Simulation summary

Q: What does r2SCAN+rVV10 give for Rb<sub>3</sub>PaU<sub>3</sub>Te<sub>8</sub> (space group R-3m, No. 166)?
A: The Pa–Te nearest-neighbor distance is 3.12 Å, the U–Te nearest-neighbor distance is 3.17 Å and the Rb–Te nearest-neighbor distance is 3.63 Å.

Task: estimate the r2SCAN meta-GGA result for La<sub>4</sub>MnZn (space group C2/m, No. 12).
Answer: La 5d orbital occupancy per atom 2.5, La 5d-band center vs. E<sub>F</sub> (occupied states) -1.06 eV, La 4f orbital occupancy per atom 0.1, La 4f-band center vs. E<sub>F</sub> (occupied states) -0.71 eV, Mn 3d orbital occupancy per atom 5.4 and Mn 3d-band center vs. E<sub>F</sub> (occupied states) -3.57 eV

Task: estimate the r2SCAN+rVV10 result for Tl<sub>5</sub>Cd<sub>2</sub>Cl<sub>12</sub> (space group C2/m, No. 12).
Answer: ħω_p 0.67 eV, v<sub>F</sub>,rms 1.13 ×10⁵ m/s, electrical resistivity times electron MFP 135 ×10⁻¹⁶ Ω m², smallest principal plasma frequency 0.29 eV, largest principal plasma frequency 1.04 eV and figure of merit ρλ along the optimal transport axis 60.2 ×10⁻¹⁶ Ω m²

Task: estimate the r2SCAN meta-GGA result for La5Ru3In2 (space group I213).
Answer: ρ 7.84 g/cm³